Computed values

r2SCAN predicts that La2Sn2O7 pyrochlore (face: (1 1 1)) has a γ_(111) for the most stable termination of 1.30 J m-2.